DFT results

HfNbS4 in #164, [1-100] axis strained uniaxially by +0.8%
functional: HSE06
computed band gap E_g: 0.00 eV

Mg3Y3RhAgZn in P-6
functional: HSE06
remark: doubtful
DOS near E_F (about ±0.2 eV): 0.603 states/eV per atom

GaSnBi in I4mm
functional: HSE06
computed band gap E_g: 0.00 eV

TaW3NiSi7 in Pmm2
functional: r²SCAN
computed band gap E_g: 0.00 eV